compound; space group; system; method; DOS within ~0.4 eV of EF [states/eV per atom]
Hf1 Si1 W1; Pnma, no. 62; antimony substitutional on silicon (Sb_Si), 1 in 8; r2SCAN; 0.415